Computed values

With LAK on r2SCAN geometries, we obtain for an In atom (neighbours O at 2.08, 2.12, 2.12, 2.14, 2.21 and 2.54 Å; nearest metal Zn at 3.20 Å; 4.69 Å from the defect) at an O vacancy holding one H (charge 0; as H on metal; the missing O was bonded to 2 In and 1 Zn; nearest metals In at 2.1 Å, In at 2.2 Å, Zn at 2.8 Å, In at 3.5 Å and Zn at 3.7 Å) in amorphous InZnO_x (In/Zn = 2/1) (remark: a learned potential made the glass; it may ionize in a larger cell; this form is never the stable one in HSE06) a net s spin on the atom (in its PAW sphere) of 0.002 electrons, a net p spin on the atom (in its PAW sphere) of 0.001 electrons and a net d spin on the atom (in its PAW sphere) of 0.001 electrons.

With HSE06 on r2SCAN geometries, we obtain for a Ga atom (neighbours O at 1.82, 1.86 and 1.93 Å; nearest metal Zn at 2.57 Å; 1.89 Å from the defect) with the most spin in its sphere at an O vacancy holding one H (charge 0; as H on metal; the missing O was bonded to 1 Ga and 2 Zn; nearest metals Zn at 1.6 Å, Ga at 1.9 Å, Zn at 1.9 Å, Zn at 3.1 Å and Zn at 3.5 Å) in amorphous Ga-Zn oxide (Ga:Zn = 1:5) (remark: a learned potential made the glass; it may ionize in a larger cell; this form is never the stable one in HSE06) a net s spin on the atom (in its PAW sphere) of 0.113 electrons, a net p spin on the atom (in its PAW sphere) of 0.121 electrons and a net d spin on the atom (in its PAW sphere) of 0.015 electrons.

Calculations on an O atom (neighbours Ga at 1.81 Å (which has 3 O), Ga at 2.08 Å (5 O), In at 2.12 Å (5 O); 2.86 Å from the defect) at an O vacancy with one H 2.3 Å away (charge 0; as H on metal; the missing O was bonded to 2 In and 1 Ga; the metals nearest to the vacant site are Ga at 1.6 Å, In at 1.9 Å, In at 3.3 Å, In at 3.4 Å and Ga at 3.6 Å) in amorphous mixed oxide of indium, gallium and zinc in the atomic proportions 2:3:1 with LAK on r2SCAN geometries (remark: a learned potential made the glass; this form is never the stable one in HSE06) yield a net s spin on the atom (in its PAW sphere) of 0.006 electrons and a net p spin on the atom (in its PAW sphere) of 0.092 electrons.

Calculations on an In atom (neighbours O at 2.06, 2.07, 2.13, 2.25, 2.28 and 2.31 Å; nearest metal Ga at 3.01 Å; 6.8 Å from the defect) at an O vacancy holding one H (charge 0; as H on metal; the missing O was bonded to 3 In; nearest metals In at 2.2 Å, In at 2.3 Å, In at 2.4 Å, Zn at 3.2 Å and In at 3.7 Å) in amorphous InGaZnO4 of low density (4.75 g/cm³) with DFT-r2SCAN (remark: a learned potential made the glass; it may ionize in a larger cell; this form is never the stable one in HSE06) yield a net s spin on the atom (in its PAW sphere) of 0.004 electrons, a net p spin on the atom (in its PAW sphere) of 0.001 electrons and a net d spin on the atom (in its PAW sphere) of 0.000 electrons.

Calculations on an H atom (neighbours Ga at 1.54 Å (which has 3 O); nearest O at 2.27 and 2.75 Å) at an O vacancy holding one H (charge 0; as H on metal; the missing O was bonded to 2 In and 1 Ga; nearest metals In at 2.0 Å, Ga at 2.2 Å, Ga at 2.9 Å, In at 3.3 Å and In at 3.6 Å) in amorphous InGaO_x (In/Ga = 3/1) with LAK on r2SCAN geometries (remark: a learned potential made the glass; it may ionize in a larger cell; this form is never the stable one in HSE06) yield a net s spin on the atom (in its PAW sphere) of 0.009 electrons.

Calculations on an O atom (neighbours Ga at 1.83 Å (which has 4 O), Ga at 2.00 Å (4 O), In at 2.22 Å (6 O); 5.35 Å from the defect) at an O vacancy holding one H (charge 0; as H on metal; the missing O was bonded to 1 Ga and 3 Zn; nearest metals Zn at 1.5 Å, Ga at 2.0 Å, Zn at 2.5 Å, Ga at 3.1 Å and Zn at 3.1 Å) in amorphous mixed oxide of indium, gallium and zinc in the atomic proportions 1:3:6 with DFT-r2SCAN (remark: a learned potential made the glass; this form is never the stable one in HSE06) yield a net s spin on the atom (in its PAW sphere) of 0.004 electrons and a net p spin on the atom (in its PAW sphere) of 0.052 electrons.

With DFT-r2SCAN, we obtain for an O atom (neighbours Zn at 2.00 Å (which has 4 O), In at 2.11 Å (5 O), In at 2.17 Å (5 O), In at 2.26 Å (4 O); 2.55 Å from the defect) at an O vacancy with one H 2.4 Å away (charge 0; as H on metal; the missing O was bonded to 2 In and 2 Zn; the metals nearest to the vacant site are In at 1.8 Å, In at 2.0 Å, In at 2.5 Å, Zn at 2.5 Å and Zn at 2.8 Å) in amorphous mixed oxide of indium, gallium and zinc in the atomic proportions 5:1:6 (remark: a learned potential made the glass; it may ionize in a larger cell; this form is never the stable one in HSE06) a net s spin on the atom (in its PAW sphere) of 0.004 electrons and a net p spin on the atom (in its PAW sphere) of 0.043 electrons.